Computed values

Within PBEsol, As_Se in tetragonal LiCu2TaSe4 [P-42m, No. 111] (1/16 substitution) (remark: doubtful: the moment doesn't fit the electron count, so bands are partly filled on this k-mesh) is found to have a M_tot per cell of 0.777 μB and a maximum spin magnetic moment on a single atom of 0.139 μB.

Within r2SCAN, In_Sb in hexagonal Hf3Ti7Ga3Sb3 [P-62m, No. 189] (1/6 substitution) is found to have an energy of substitution of 1.24 eV.

tetragonal ordered In0.5Ga0.5Se [P4/mmm, No. 123] was studied in HISS, where its average DOS within approximately ±0.4 eV of the Fermi level equals 0.322 states/eV per atom.

Within HISS, cubic Mg2LaAg [F-43m, No. 216] is found to have an average DOS within approximately ±0.4 eV of the Fermi level of 0.503 states/eV per atom.

Within LDA, In_Ti (site 2 of 2) in hexagonal ZnPbTi4N2 [P-6m2, No. 187] (1/16 substitution) (remark: doubtful: it includes the strain energy of another functional's geometry) is found to have an energy of substitution of 4.55 eV.

A neutral S interstitial in TiSn3S4Se4 [Pm] (24-atom cell) was studied in rVV10, where its average DOS within approximately ±0.4 eV of the Fermi level equals 0.287 states/eV per atom.

Nb_Sc in cubic ScNi2In [Fm-3m, No. 225] (dopant: Nb, 25%) was studied in r2SCAN, where its average DOS within approximately ±0.4 eV of the Fermi level equals 0.662 states/eV per atom.

Neutral H_i in monoclinic Mn6N [C2/m, No. 12] (simulation box of 28 atoms) was studied in LDA, where its average DOS within approximately ±0.4 eV of the Fermi level equals 1.127 states/eV per atom.

the monoclinic FeCo2 (110) surface [C2/m, No. 12] (3.4 Å thick film) was studied in PBEsol, where its WF equals 4.25 eV.

Within HSE06, a sheet of Y2CI2 is found to have an E_vac − E_VBM of 5.63 eV.

Within r2SCAN, the tetragonal MoCo2Pt (100) surface [I-4m2, No. 119] (5.5 Å thick film) is found to have a mean distance to the closest neighbouring atom of 2.587 Å, a distance between the top and bottom atomic planes of the slab of 3.698 Å and a min. internuclear distance of 2.525 Å.

the monoclinic ordered Sn0.4Ge0.2Si0.4 (110) surface [C2/m, No. 12] (8.2 Å film with H-terminated surfaces) was studied in LDA, where its theoretical lowest direct band-gap energy E_dir equals 1.562 eV.

Within HSE06+D3(BJ), triclinic SeS2 [P1, No. 1] is found to have a theoretical largest Eg near the Fermi energy of 2.419 eV and a theoretical HOMO-LUMO energy gap ΔEHL of 2.419 eV.

Within r2SCAN+D3(BJ), Sn3S5Se [Cm] is found to have a formation energy from the elements of -0.55 eV per atom.

the tetragonal Co3CuAl4 (110) surface [P4/mmm, No. 123] (4.0 Å thick film) was studied in r2SCAN+rVV10, where its average DOS within approximately ±0.2 eV of the Fermi level equals 0.880 states/eV per atom.

Within HISS, the cubic Fr2TlAlF6 (110) surface [Fm-3m, No. 225] (12.9 Å thick film) (remark: doubtful: it includes the strain energy of another functional's geometry) is found to have a γ_surf of 0.24 J/m².

Within HSE06+D3(BJ), neutral Te_I in trigonal ScTeI [P3m1, No. 156] (simulation box of 27 atoms) is found to have a theoretical largest Eg near the Fermi energy of 1.743 eV and a theoretical HOMO-LUMO energy gap ΔEHL of 0.000 eV.

Within r2SCAN+rVV10, orthorhombic Ba4MnCuSi6 [Fmm2, No. 42] (remark: not the ground state) is found to have an average DOS within approximately ±0.4 eV of the Fermi level of 0.428 states/eV per atom, a spin polarization near the Fermi level of -23.95 %, a maximum spin magnetic moment on a single atom of 4.028 μB and a Ba2CuSi3–Ba2MnSi3 mixing energy (Fmmm endmembers as reference) of 7.231 meV atom⁻¹.

Within HSE06, a film, in (11-20) orientation, of LaAg2Zn (slab thickness of about 11 Å, surface indexed in the ordered cell) is found to have a WF of 3.55 eV.

Within r2SCAN+SOC, Ta substituting for V in Zr2V3Cr [R-3m] (1 in 12) is found to have an energy of substitution of 0.09 eV.

Within rVV10, a sheet of 4Hb-TaS2 [P63/mmc] (1 layer) is found to have a cleavage energy Ecl of 0.55 J/m².

Within PBEsol, a film, in (001) orientation, of Sr3AgIn (~11 Å thick ({110} of the parent tetragonal lattice), outermost In replaced by Ga) is found to have a WF of 2.85 eV.

rhombohedral BaPbTa15O32 [R3, No. 146] was studied in vdW-DF3-opt2, where its theoretical E_gap equals 0.00 eV.

cubic ordered PbSi0.5Ge0.5O3 [Fm-3m, No. 225] was studied in AM05, where its K0 equals 204 GPa.

Within PBEsol+SOC, Pt_Mg in ilmenite-type MgSiO3 (1/8 substitution) is found to have a M_tot per cell of 1.95 μB, a maximum spin magnetic moment on a single atom of 1.245 μB and a maximum absolute local orbital moment of 0.405 μB.

Within r2SCAN, the (100) surface of SrMnGe [P4/nmm] (6.0 Å film) is found to have a WF of 2.81 eV.

rhombohedral GeSi3C [R-3m, No. 166] was studied in r2SCAN+SOC (remark: doubtful: it includes the strain energy of another functional's geometry), where its formation energy from the elements equals 0.39 eV per atom.

Within PBEsol, hexagonal ZrPtSi [P63mc, No. 186] is found to have an average DOS within approximately ±0.2 eV of the Fermi level of 0.250 states/eV per atom, a G_Hill of 77.35 GPa, a Young's modulus E in the Hill approximation of 202.1 GPa, an elastic stiffness c11 of 293.1 GPa, an elastic stiffness c12 of 147.7 GPa and an elastic stiffness c13 of 123.2 GPa.

the rhombohedral CaZnAsH (11-20) surface [R-3m, No. 166] (6.1 Å thick film) was studied in HSE06, where its electron affinity (EA) equals 2.96 eV.

Hf_Y (next to 2 Al and 6 Zn) in orthorhombic Y4Zn3Al [Pmmm, No. 47] (1/16 substitution) was studied in PBEsol, where its energy of substitution equals 0.61 eV.

Within r2SCAN, Au substituting for Mg (site 3 of 3) in Mg9In4 [I4/m] (1 in 27) is found to have an energy of substitution of -0.65 eV.

the hexagonal Ba3SnN (11-20) surface [P63/mmc, No. 194] (15.1 Å thick film) was studied in r2SCAN, where its mean distance to the closest neighbouring atom equals 2.859 Å, its distance between the top and bottom atomic planes of the slab equals 14.86 Å and its min. internuclear distance equals 2.533 Å.